Simulation summary

InAlO3 in #160, constrained to the GaAlO3 lattice
functional: SevenNet-0 (machine-learned potential)
bulk modulus B: 306 GPa